DFT results

- Mg2HfO4 (magnesium hafnium oxide) (space group No. 12), (100)-oriented surface, 15.8 Å thin film: rev-vdW-DF2 theoretical Eg (direct) 3.997 eV